(010)-oriented β-Ga2O3 with a hydroxylated surface (terminal OH: 5.8 × 10¹⁴ cm⁻², bridging OH: 5.8 × 10¹⁴ cm⁻²), N atom (in C9H17N2Zr; bonded to 2 C and Zr, and to Ga of the surface) of the adsorbed product of the step O-H* + ZrCp(NMe2)3 → O-Zr(C5H5)(NMe2)2* + HNMe2, surface coverage 0.73 nm⁻² / r²SCAN on r²SCAN+rVV10 geometries (remark: the product may have lower forms) / Bader charge of N (ground state) -1.25 e / Bader charge of N (with the core hole, counting its charge) -1.19 e / adsorbate's gain of Bader electrons with the core hole (which overstates the charge transfer) 0.25
hydroxylated m-ZrO2(-111) at a bridging OH coverage of 4.5 nm⁻², Cl atom (in ClH2Si; bonded to Si, and to Zr of the surface) of the adsorbed product of the step O-H* + SiH2Cl2 → O-SiH2Cl* + HCl, surface coverage 0.75 nm⁻² / r²SCAN ΔSCF on r²SCAN+rVV10 geometries (remark: its lab check passed, but had no case like this; the product may have lower forms) / core-level Cl 2p3/2 binding energy (from the vacuum level of the adsorbate-free surface, calibrated to one measured line) 203.37 eV
gaseous Sc(NH2)(NEtMe)2, name: amidobis(ethylmethylamido)scandium / G0W0@ωB97X-D3(BJ)//ωB97X-D3(BJ) (remark: not checked against measurements) / binding energy of occupied level 7 (counted from the highest, with levels of like energy grouped) 12.2 eV / binding energy of occupied level 8 (counted from the highest, with levels of like energy grouped) 12.5 eV / binding energy of occupied level 9 (counted from the highest, with levels of like energy grouped) 12.8 eV / binding energy of occupied level 10 (counted from the highest, with levels of like energy grouped) 13.2 eV / binding energy of occupied level 11 (counted from the highest, with levels of like energy grouped) 13.6 eV / binding energy of occupied level 12 (counted from the highest, with levels of like energy grouped) 13.6 eV
a free-standing (001) film of 6 cation layers cut from monoclinic (P21/c) ZrO2, 2×1 cell, bare, doped with 1 Ce for Zr per 54 Å² cell, dopants in the outermost cation layer / r²SCAN+rVV10 (remark: not checked against measurements) / mean effective coordination number of Ce 4.6 / mean bond length of Ce 2.183 Å / mean Bader charge of Ce 2.36 e / mean change in the bond vectors far from the dopants 0.01 Å
an O vacancy in amorphous In-Ga-Zn oxide (In:Ga:Zn = 1:2:1), 171-atom sample no. 8 / r2SCAN meta-GGA (remark: a learned potential made the glass; not checked against measurements; the RPA puts such levels lower in energy) / transition level below conduction band (+2/0, between each charge's most stable site) -0.15 eV
breakup of the adsorbed titanium complex Ti(cyclo[CCHCHCHCH])Cl3 into surface-bound TiCl3 and cyclo[CCHCHCHCH] fragments on Ti5Si3(0001) terminated by silicon and titanium / r²SCAN+rVV10//rev-vdW-DF2 (remark: this method puts whole depositions too far uphill; a bond is so stretched that an adsorbate may be little more than its pieces; run without spin, with rev-vdW-DF2's change with spin added; the program warned about an electronic state) / reaction energy (each species adsorbed separately) -0.54 eV
a-In–Ga–Zn–O with cation ratio In:Ga:Zn = 2:3:1, Ga atom (bonded to 4 O; 3.24 Å from the defect) at an O vacancy holding two H (charge +2; as one H on metal and a hydroxyl; the missing O was bonded to 1 In and 2 Ga; nearest metals Ga at 1.8 Å, In at 2.2 Å, Ga at 2.5 Å, Ga at 3.4 Å and Ga at 3.8 Å) / LAK on r²SCAN geometries (remark: such values missed their lab check; a learned potential made the glass) / quadrupole coupling C_Q of ⁷¹Ga 7.2 MHz
amorphous form of InGaZnO4, O atom (bonded to 3 In and 1 Zn; 3.49 Å from the defect) at an O vacancy holding one H (charge -1; as H on metal; the missing O was bonded to 1 In and 2 Ga; nearest metals Ga at 1.7 Å, Ga at 1.8 Å, In at 2.4 Å, Zn at 2.8 Å and Zn at 3.2 Å) / r2SCAN meta-GGA (remark: such values missed their lab check; a learned potential made the glass; metals trap two of the electrons, and in HSE06 such forms are almost never as stable as charge +1) / quadrupole coupling C_Q of ¹⁷O -2.24 MHz / field-gradient asymmetry η 0.48
F-covered GaN(0001) having three F atoms for each four uppermost Ga, reaction Ga(NMe2)2* + F* + Ga(NMe2)3(g) → Ga(NMe2)3* + GaF(NMe2)2(g) at a top Ga atom (originally bonded to 3 N and 3 F), 1.40 nm^2 surface supercell / rev-vdW-DF2//r²SCAN+rVV10 (remark: not checked against measurements; a state may be metastable; includes a rearrangement of the surface; the polar slab has an unscreened field) / reaction energy of the ligand's uptake 1.17 eV
Ta (P42/mnm, #136), bound vacancy–helium pair, energetically most favorable Ta site, He adjacent to 2 Ta / r2SCAN meta-GGA (remark: rough, from a coarse k-mesh) / relaxation volume -5.2 Å³
Si2 Zr1 (Cmcm, #63), He(i) diffusion / RPBE on rescaled r²SCAN geometries (remark: not checked against measurements; reaching this path from the most stable site may cost more) / migration barrier for diffusion within the (010) plane (without zero-point energy) 1.44 eV / migration barrier for diffusion within the (010) plane (with zero-point energy from r2SCAN) 1.39 eV
Y-doped wurtzite AlN with Y on 8.33% of cation sites, uniform switching path through layered-hexagonal, (0001) film, ε_biax = -1%, one quasirandom Al44Y4N48 cell / DFT-LDA / spontaneous polarization (half the charge switched along c) 133.1 μC/cm²